## the reaction MoO2F2* + B* → MoO2F* + BF* on Mo(110)
r²SCAN+rVV10//rev-vdW-DF2 results
remark: this method puts whole depositions too far uphill
reaction energy (each species adsorbed separately): -0.55 eV

## amorphous SiO2 with 4.1 OH per nm², reaction [C2H3O2]* + Ru(acac)2(CO)2 → [C2H3O2]Ru(acac)2(CO)* + CO (Ru(acac)2(CO)2 = bis(acetylacetonato)dicarbonylruthenium) at a full inhibitor layer of acetic acid (bound by AcOH + OH* → C2H3O2* + H2O; 3.4 per nm²), less one molecule per cell,, 1.45 nm² cell
optB88-vdW//r²SCAN+rVV10 results
remark: not checked against measurements; one patch of a glass that a learned potential made; the separated products may be too high; the slab has a lower form
reaction energy (from the separated reactants to the separated products): 0.26 eV

## the reaction Ru(EtCp)(dmpd)* → Ru(EtCp)* + dmpd* on Ru(0001), dmpd: 2,4-dimethylpentadienyl
optB88-vdW//rev-vdW-DF2 results
remark: this method puts whole depositions too far uphill; an adsorbed state has a lower form, perhaps behind a barrier
reaction energy (each species adsorbed separately): -2.63 eV

## β-Si$_{3}$N$_{4}$(0001) terminated with 6.0 NH$_{2}$ and 6.0 NH groups per nm², reaction N-H* + HfCl4 → N-HfCl3* + HCl (first ligand exchange), 1.50 nm² simulation cell
RPBE//r²SCAN+rVV10 results
remark: not checked against measurements
reaction energy (from the separated reactants to the separated products): 0.83 eV
reaction energy (from the separated reactants to the separated products, at the best site found): 0.59 eV
reaction energy (from the separated reactants to the adsorbed products, before desorption): 0.87 eV
desorption energy of the gaseous product: -0.04 eV

## reaction NH$_{3}$* + I* → NH$_{2}$* + HI* on the Rh(111) surface
RPBE//rev-vdW-DF2 results
remark: not checked against measurements
reaction energy (each species adsorbed separately): 2.13 eV

## dissociation of adsorbed SiF into adsorbed F and Si on W(110)
rev-vdW-DF2 results
remark: not checked against measurements
reaction energy (each species adsorbed separately): 0.31 eV

## reaction AlClF(a) → AlCl(a) + F(a) on Al-terminated γ-TiAl(110)
r²SCAN+rVV10//rev-vdW-DF2 results
remark: this method puts whole depositions too far uphill; the slab's lower magnetic state isn't used
reaction energy (each species adsorbed separately): 0.44 eV

## reaction Ir(cod)* → Ir(cyclo[CCH2CH2CHCHCH2CH2CH])* + H* on Ir(111), cod: 1,5-cyclooctadiene
rev-vdW-DF2 results
remark: this method puts whole depositions too far uphill
reaction energy (each species adsorbed separately): -0.17 eV

## 4H-SiC(0001) with bilayer-height steps and H termination away from the reaction site, reaction SiH2(g) → SiH2* (addition to dangling bonds; one Si atom bonds to the bare site) at a bare C atom at a step's edge, C-H at a neighbouring site, 2.62 nm² periodic surface cell
ωB97M-V//r²SCAN+rVV10 results
remark: not checked against measurements; a structure isn't fully relaxed
reaction energy (from the separated reactants to the product): -3.02 eV

## N loss from adsorbed NH$_{2}$N to give NH$_{2}$* and N* on β-Mo$_{2}$N(001) with Mo/N termination
r²SCAN+rVV10//rev-vdW-DF2 results
remark: not checked against measurements
reaction energy (each species adsorbed separately): -1.84 eV

## silicon (100) surface, 2×1 dimer reconstruction, with one hydrogen atom on each dimer atom, reaction Si-H* + Ge2H6 → Si-GeH3* + GeH4, 1.18 nm² periodic slab model
rev-vdW-DF2//r²SCAN+rVV10 results
remark: not checked against measurements
reaction energy (from the separated reactants to the separated products, with the product in its lowest form found): -0.17 eV

## amorphous HfO2 with 6.7 OH per nm², reaction OH* + SiMe3(NHSiMe3) → hmds* + H2O (SiMe3(NHSiMe3) = hexamethyldisilazane), 1.19 nm² cell
r²SCAN+rVV10 results
remark: not checked against measurements; one patch of a glass that a learned potential made
reaction energy (from the separated reactants to the adsorbed products): -0.30 eV
reaction energy (from the separated reactants to the separated products): 0.77 eV
reaction energy (from the separated reactants to the separated products, with the surface annealed): 0.46 eV
desorption energy of the gaseous product: 1.07 eV

## surface decomposition of SiHI* to SiI* + H* on the Si termination of TiSi$_{2}$(111) in the C54 phase
rev-vdW-DF2 results
remark: not checked against measurements
reaction energy (each species adsorbed separately): 0.00 eV

## the reaction Si2H6* → SiH3SiH2* + H* on Ni-terminated δ-Ni2Si(100) (axes b < a < c)
RPBE//rev-vdW-DF2 results
remark: not checked against measurements; a bond is so stretched that an adsorbate may be little more than its pieces
reaction energy (each species adsorbed separately): -0.10 eV

## amorphous Al$_{2}$O$_{3}$ film surface with an areal OH density of 7.2/nm², reaction HfCp2Me2 → Hf(C5H5)2Me* + Me* (HfCp2Me2 = bis(cyclopentadienyl)dimethylhafnium), 1.11 nm² periodic slab model
optB88-vdW//r²SCAN+rVV10 results
remark: not checked against measurements; one patch of a glass that a learned potential made; other bonds change too; the slab has a lower form
reaction energy (from the separated reactants to the adsorbed products, with the surface annealed): -1.60 eV

## the reaction SiH2Cl2* → SiHCl2* + H* on Cu(111)
rev-vdW-DF2 results
remark: not checked against measurements
reaction energy (each species adsorbed separately): -0.40 eV